| Formula | Space group | Method | Result |
|---|---|---|---|
| intermetallic VAl | Cmmm | r²SCAN | maximum magnetic moment on an individual atom 1.55 Bohr magnetons; magnetic polarization J 0.00 T; absolute DOS spin polarization at E$_F$ 0.00 %; E(lowest non-FM order) − E(FM) -58.3 meV per magnetic atom |
| Y$_2$CoSe$_2$F$_4$ | P6$_3$/mmc | r2SCAN+rVV10 | formation energy from the elements -2.97 eV atom⁻¹ |